Computed values

the reaction MoO2Cl* → MoOCl* + O* on Mo(110) precovered with 8.0 O per nm², 1.12 nm² cell
functional: r2SCAN+rVV10//rev-vdW-DF2
remark: the same calculation in rev-vdW-DF2 missed its lab check on clean surfaces' barriers; the barrier may be too high, as the path starts above the reactants' lowest state; the saddle has no imaginary mode on a rigid slab; the layer rearranges into a higher form than its reference, and a lower one may exist
Ea of the reverse step, with the products adsorbed apart as the reference: 0.67 eV
transition-state destabilization relative to the clean surface, both energies referenced to the gas (positive = less stable): 1.58 eV

reaction SiCH3* + H* → CH4* + Si* on Si-terminated tetragonal MoSi2(112) precovered with 14.5 O per nm², surface cell area 1.24 nm²
functional: r2SCAN+rVV10//rev-vdW-DF2
remark: the same calculation in rev-vdW-DF2 missed its lab check on clean surfaces' barriers; the surface itself rearranges; the layer rearranges into a higher form than its reference, and a lower one may exist; the layer has a lower arrangement that the search missed; may include a further rebuilding of the surface; the products may have a lower form, or attract
Ea of the reverse step, with the products adsorbed apart as the reference: 0.34 eV

RhCl₂* → RhCl* + Cl* on Rh(111) precovered with 15.9 Si/nm², surface cell area 1.01 nm²
functional: optB88-vdW//rev-vdW-DF2
remark: the same calculation in rev-vdW-DF2 missed its lab check on clean surfaces' barriers
Ea of the reverse step, with the products adsorbed apart as the reference: 0.33 eV
transition-state destabilization relative to the clean surface, both energies referenced to the gas (positive = less stable): -0.61 eV

Ru(PF₃)₅(a) → Ru(PF₃)₄(a) + PF₃(a) on oxygen-precovered ruthenium (0001) at 7.5 O nm⁻², surface cell area 1.59 nm²
functional: RPBE//rev-vdW-DF2
remark: an adsorbed state may be short-lived
Ea of the reverse step, with the products adsorbed apart as the reference: 1.30 eV